YAuSi, (001) film, about 12 Å thick (on the ordered crystal's own axes), with Gd for the outermost Y / HSE06 hybrid DFT / density of states within about 0.2 eV of the Fermi level 0.324 states/eV per atom / spin polarisation near the Fermi level 31.21 % / largest spin moment on one atom 7.159 μB
CaOCl, neutral Cl vacancy in a sheet, 24-atom cell / MS0 / net spin moment of the cell 1 μB / largest spin moment on one atom 0.439 μB
intermetallic LiZrRhSn (F-43m, no. 216), (110) slab, 9.0 Å thick film / r2SCAN meta-GGA / mean distance to the nearest neighbour 2.641 Å / distance between the film's outermost nuclei 9.630 Å / shortest distance between two atoms 2.580 Å
Rb3Na2AuSb2 (R-3m), (11-20) surface, 11.5 Å film / HISS (remark: doubtful: it includes the strain energy of another functional's geometry) / surface energy 0.32 J/m2
A15 Nb3Pt (Pm-3n) / DFT-LDA / density of states within about 0.4 eV of the Fermi level 1.121 states/eV per atom
zirconium cobalt sulfide (Zr2CoS4) (Cm, no. 8) / DFT (PBEsol) / volume 18.3 Å³/atom
sodium technetium oxide (Na4TcO5) (I4, no. 79), neutral Vac_{O} (5-fold site), relative to the pure elements, supercell of 30 atoms / AM05 (remark: doubtful: it includes the strain energy of another functional's geometry) / formation energy 3.61 eV
intermetallic Ta8Ni (I4/mmm, no. 139), (110) slab, 13.5 Å thick film / HSEsol / work function 5.01 eV
niobium telluride (NbTe4) (C2/c, no. 15), In_{Nb}, site fraction 1/6 / WC (remark: doubtful: it includes the strain energy of another functional's geometry) / substitution energy 2.28 eV
intermetallic Pd4Au3Al (I4/mmm, no. 139), neutral Vac_{Pd}, relative to the pure elements, supercell of 32 atoms / HSE06 hybrid DFT (remark: doubtful: it includes the strain energy of another functional's geometry) / formation energy 1.31 eV
intermetallic YMnPt6 (P4/mmm, no. 123), Fe_{Pt} (next to 8 Pt and 4 Y), site fraction 1/24 / BEEF-vdW / density of states within about 0.4 eV of the Fermi level 0.745 states/eV per atom / spin polarisation near the Fermi level 4.91 % / net spin moment of the cell 20.7 μB / largest spin moment on one atom 3.900 μB
IrRhZnAl (F-43m), (110) surface, 8.4 Å film / PET-OMAD-S (machine-learned potential) / surface energy 2.10 J/m2
ruthenium germanide (Ru3Ge) (P63/mmc, no. 194) / DFT-LDA / formation energy 0.12 eV/atom
ZrTiTe4 (P2/m), Ni substituting for Ti, 1 in 4 / r2SCAN+rVV10 / lattice constant a 6.609 Å / lattice constant b 3.894 Å / lattice constant c 6.735 Å / mean distance from the doped site to its 6 nearest neighbours 2.667 Å / change in volume per atom -0.651 %
intermetallic LaAl (Cmcm, no. 63) / r2SCAN meta-GGA / elastic Debye temperature 289.7 K
intermetallic Ag2CuAl2 (Imm2, no. 44), neutral Cu_{Ag} (next to 6 Ag, 2 Al and 4 Cu), simulation box of 35 atoms / r2SCAN meta-GGA / density of states within about 0.4 eV of the Fermi level 0.295 states/eV per atom